compound & space group & case & method & remark & mean outward NN displacement Δr around the defect [Å] & largest displacement of a host atom [Å] \\
\hline
CaZr2Zn6 & P6/mmm, #191 & neutral Va_Zn, 27 atoms per supercell & DFT (r2SCAN) & doubtful: the cell's symmetry or starting geometry may have kept it from a lower structure & 0.042 & 0.365 \\
CdSn3O4 & P21/m, #11 & neutral Cd_Sn (site 2 of 3), 32 atoms per supercell & r2SCAN+rVV10 & - & 0.167 & 0.455 \\
Ga6PAs2Sb3 & Cm, #8 & neutral Va_Sb (site 2 of 3), 36 atoms per supercell & DFT (r2SCAN) & - & -0.201 & 0.673 \\
SrNb5O8 & P4/m, #83 & neutral Va_O (site 2 of 2), 28 atoms per supercell & DFT (r2SCAN) & - & -0.005 & 0.088 \\